DFT results

formula  symmetry  system  functional  remark  result
zinc-blende GaAs  F4̄3m  Rh in an interstitial position (Rhᵢ), spin state with total moment 2 μB for defect charge +1 and 1 μB for defect charge 0  r2SCAN  such energies were too low in their lab check  vertical emission energy if radiative (electron capture at charge +1) 0.24 eV; vertical photoionization energy (electron release from charge 0) 0.59 eV; vertical emission energy if radiative (hole capture at charge 0) 0.37 eV; vertical photoionization energy (hole release from charge +1) 0.71 eV
GaAl₇N₈  Cm  Pb-for-Ga substitution (Pb_Ga), chemically ordered alloy  DD-RSH-CAM  spin-orbit coupling matters here, and is left out; a charge may not be stable; this method missed its lab check  transition level above valence band (+1/0) 4.12 eV; transition level below conduction band (+1/0) 1.87 eV; transition level above valence band (0/-1) 4.30 eV; transition level below conduction band (0/-1) 1.69 eV
interstitial H at the interface between SiO₂ and Si₀.₇₅Ge₀.₂₅(110) strained to the Si lattice  -  9.5 Å deep in Si₀.₇₅Ge₀.₂₅ from interface 2, bonded to 2 Si in the +1 charge state and to 1 Si in the -1 state  r2SCAN  one site in one model; a metastable level in HSE06; the same calculation in HSE06 missed its lab check  transition level above valence band of Si0.75Ge0.25 (+1/0) 0.45 eV; transition level above valence band of Si0.75Ge0.25 (0/-1) 0.10 eV
(0001)-oriented AlN with three-quarters of a monolayer of fluorine atoms, referenced to the topmost aluminum layer  -  surface Al atom (bonded to 3 N, and to F of the adsorbate; 1.8 Å below the adsorbate-free surface's top heavy atom) beside intact adsorbed HF, adsorption density 1.00 nm⁻²  HSE06 ΔSCF on r²SCAN+rVV10 geometries  its lab check passed, but had no case like this; the slab has an unscreened polarization field; partly dissociated, with a bond stretched by over 18%; the slab's own field lowers the top's lines by roughly 0.55 eV against the substrate's; a bond of the surface opens  core-level Al 2p3/2 binding-energy shift (relative to the substrate's own line) 0.43 eV
zinc-blende ZnS  F-43m  Cl on S's site next to interstitial H, charge 0  r2SCAN  such values missed their lab check, which had only other elements  initial-state Zn 2p binding-energy shift from the perfect crystal (mean over 2 atoms 1.9 Å from the defect's centre) -0.20 eV; initial-state Zn 2p binding-energy shift from the perfect crystal (mean over 2 atoms 3.1 Å from the defect's centre) 0.17 eV; initial-state S 2p binding-energy shift from the perfect crystal (mean over 4 atoms 3.5 Å from the defect's centre) -0.14 eV; initial-state Zn 2p binding-energy shift from the perfect crystal (mean over 2 atoms 3.9 Å from the defect's centre) -0.11 eV; initial-state S 2p binding-energy shift from the perfect crystal (mean over 3 atoms 4.4 Å from the defect's centre) 0.04 eV; initial-state S 2p binding-energy shift from the perfect crystal (one atom 4.7 Å from the defect's centre) -0.03 eV
hexagonal La₂O₃  P3̄m1  H–Ge defect pair (Hᵢ–Ge_La), charge +1, spin 1/2, about Cs symmetry, nucleus: La with 7 O at 2.34 to 2.66 Å, 3.45 Å from the atom with the most spin  DD-PBE0 on HSE06 geometries  this charge is never the stable one  net spin on the atom (in its Voronoi cell) 0.004 electrons
WN  Pm-3m  interstitial Cr  optB86b-vdW on r²SCAN geometries  not checked against measurements  solution energy (against bulk Cr) -0.54 eV
wurtzite GaN  -  Ca–Ca defect pair (Ca_Ga–Ca_Ga), charge -1, spin 1/2, about Cs symmetry, nucleus: Ga with 4 N at 1.93 to 1.95 Å, 4.66 Å from the atom with the most spin, mean of 2 alike  r²SCAN on HSE06 geometries  the isotropic part lacks core polarization; in a test radical the isotropic part was over 25% off the all-electron value  isotropic ⁶⁹Ga hyperfine coupling a -5.74 MHz; axial ⁶⁹Ga hyperfine coupling b (A∥ = a + 2b) 2.41 MHz
hydrogen-passivated Si₀.₅Ge₀.₅(100)-2×1 surface with a single H bonded to every dimer atom  -  etch step (*GeH)(*Si)2SiH + H(g) → (*GeH)(*Si)SiH2 + *Si• (H• breaking the Si-Si back bond), at a site with one Si that starts bonded to H at 1.49, Si at 2.35, Si at 2.36 and Ge at 2.46 Å, whose 2.36 Å bond breaks, 1.22 nm² cell  HSE06-D3(BJ)//r²SCAN+rVV10 with a ωB97M-V cluster correction  not checked against measurements; one random arrangement of the alloy  reaction energy (from the separated reactants to the product) -1.01 eV
an extra Rh atom in hydrogenated amorphous carbon (a-C:H) with 36% H  -  charge 0, mean over cells' lowest sites  PBEsol on r²SCAN geometries  not checked against measurements; the glass is a bond-switching model; the glass settled further in some cells  solution energy (against bulk Rh) 1.67 eV; solution energy (against a free Rh atom) -5.00 eV
atomic boron on the stepped (101̄5) surface of ruthenium  -  1.0 B/nm², most stable site  rev-vdW-DF2  -  largest displacement of a host atom 0.07 Å; strain energy of the host lattice 0.10 eV
4H-SiC  -  Os-for-Si substitution (Os_Si), 4H polytype, charge +1, spin 1/2, on the quasi-cubic site of Si, about Cs symmetry, nucleus: C with 3 Si at 1.90 to 1.91 Å and 1 Os at 1.98 Å, 1.98 Å from the atom with the most spin, mean of 3 alike  PBEsol on HSE06 geometries  -  isotropic ¹³C hyperfine coupling a -7.14 MHz; axial ¹³C hyperfine coupling b (A∥ = a + 2b) 3.83 MHz; net spin on the atom (in its Voronoi cell) 0.041 electrons
SiH₂I* on CH₂CHCH₂-precovered Ni-terminated δ-Ni₂Si(100) (cell axes ordered b < a < c, 2.9 CH₂CHCH₂ per nm²)  -  periodic surface cell of 1.05 square nanometres  rev-vdW-DF2  this method missed its lab check on clean surfaces  formation energy (against SiH4(g), HI(g) and H2(g)) -1.89 eV
amorphous Ga-Zn mixed oxide with a molar Ga-to-Zn ratio of 2:1  -  Ga atom (neighbours O at 1.87, 1.92, 1.93, 1.95 and 1.95 Å; nearest metal Ga at 2.89 Å), quenched structure 5, no defects  r2SCAN  not checked against measurements; a learned potential made the glass  initial-state Ga 1s binding-energy shift (relative to its element's mean in the defect-free film) -0.25 eV
O vacancy with added N near the Al₂O₃/Ga-terminated GaAs(001) interface  -  0.1 Å into the amorphous Al2O3 from interface 1, the upper cation-terminated (001) face of GaAs against Al2O3  r2SCAN  one site in one model; shallow levels aren't counted  stable charge across the gap of GaAs -1 e
InP  F-43m  C on P's site at the In core of the 90° Shockley partial, Burgers vector 1/6⟨112⟩, line along ⟨110⟩, glide plane (111), core structure: glide set, with the double-period reconstruction, one defect per 16.7 Å of line  r2SCAN  -  distance from C to its nearest atom (in the bulk, charge -1) 2.22 Å; Löwdin charge of C (in the bulk, charge -1) -0.84 e
SiMe2(NMe2)2 adsorbed on bare In0.5Ga0.5As(110)  -  adsorbed without dissociation, 0.69/nm²  ωB97M-V//r²SCAN+rVV10  the same calculation in r2SCAN+rVV10 missed its lab check; the alloy is an ordered stand-in  adsorption energy (negative if bound) -1.37 eV
aqueous cleavage of the Si-O bond of Si(CH=CH2)(CH3)2-OSiH3 (a cluster model of a silylated oxide or low-k film) by OH⁻  -  extra explicit waters: 3, etchant: 1 M, mechanism: associative  PBE0-D3(BJ)/SMD//B3LYP-D4  this method missed its lab check  Gibbs energy barrier at 25 °C (largest rise from the reactants or any minimum reached first) 69.4 kJ/mol; log10 of the Eyring rate per bond in s⁻¹ (25 °C, 1 mol/L of etchant) 0.6
hydroxylated (111)-oriented slab of bixbyite In₂O₃ with 3.4 bridged OH groups per nm²  -  C atom (in C12H33HfN4; bonded to 2 H, N and C; C-N 1.49 Å, C-C 1.52 Å; one of 2 alike) of reacted Hf(NEtMe)4 (turned into C12H33HfN4 (with H from the slab, on O)), adsorption density 0.56 nm⁻²  r²SCAN ΔSCF on r²SCAN+rVV10 geometries  its lab check passed, but had no case like this; other products may be lower  core-level C 1s binding energy (from the vacuum level of the adsorbate-free surface, calibrated to one measured line) 290.39 eV
yttrium at the coincidence-lattice interface between the (111) face of Cu and the (0001) face of Ru  -  solute coverage 1 atom per 0.72 nm², 13:12 coincidence cell, 16.1° rotation, Ru strained -2.7% and -2.7%  RPBE  not checked against measurements; an idealized interface, with no sites tried inside the Ru  segregation energy from a substitutional site in bulk Cu (negative if bound) (most stable site) -0.81 eV
t-ZrO₂:Sc (P42/nmc) with 12.5% Sc on the cation sublattice and 3.12% charge-compensating V_O on the O sublattice  -  coherent with the (111) plane of the polar phase at -2% biaxial strain, in its own most stable orientation, one SQS supercell (Zr₂₈Sc₄O₆₂)  r²SCAN+rVV10  this method missed its lab check  mean static permittivity (at fixed strain) 33.3; static permittivity normal to the film (at fixed strain, with its fourfold axis at about 55° to the film's normal) 36.1; lowest principal static permittivity (at fixed strain) 20.7; middle principal static permittivity (at fixed strain) 38.6; highest principal static permittivity (at fixed strain) 40.7
otherwise bare InAs(110)  -  reaction H* + H* → H2(g) (recombinative desorption) at two bonded surface atoms (In-H and As-H), 1.57 nm² simulation cell  transition-state theory on r²SCAN+rVV10  this method missed its lab check on barriers  log10 of the rate constant of crossing the barrier in s⁻¹ (400 °C) 3.5; log10 of the rate constant of crossing the barrier in s⁻¹ (550 °C) 5.3; log10 of the rate constant of crossing the barrier in s⁻¹ (700 °C) 6.5
HfSiO4  I41/amd  B on Si's site next to F on O's site, charge +1, spin 1/2, about Cs symmetry, nucleus: F with 2 Hf at 2.10 to 2.23 Å, 1 B at 2.23 Å and 1 O at 2.39 Å, part of the defect, 2.42 Å from the atom with the most spin  PBEsol on HSE06 geometries  -  net spin on the atom (in its Voronoi cell) 0.000 electrons
single Cu adatom at an A step (with a square microfacet) of Zn(0001)  -  -  transition-state theory on r²SCAN+rVV10  this method missed its lab check on barriers; the adatom is metastable, as it's lower once it enters or rearranges the surface; only a scale, as the barrier is under 3 kT  rate per path of hopping on the terrace (100 °C) 2.1e+11 s⁻¹; rate per path of hopping on the terrace (250 °C) 4.2e+11 s⁻¹; rate per path of hopping on the terrace (400 °C) 6.2e+11 s⁻¹